First-principles data

compound; theory; remark; result
glassy Ta-Ti-Pb-O (cation ratio Ta:Ti:Pb = 46:31:23); r²SCAN+rVV10; a learned potential made the glass; "average O Born effective charge Z* -2.55 e; average Pb Born effective charge Z* 3.30 e; average Ta Born effective charge Z* 6.13 e; average Ti Born effective charge Z* 4.88 e"
glassy germanium-antimony-tellurium-sulfur (16 at.% Ge, 19 at.% Sb, 22 at.% Te and 43 at.% S); r²SCAN+rVV10; a learned potential made the glass; "optical dielectric constant 8.76; ε(0) 17.5"